First-principles data

Ti$_3$V, slab model of the (110) surface, about 11 Å thick, with Ta for the outermost Ti
functional: LDA
work function Φ: 4.05 eV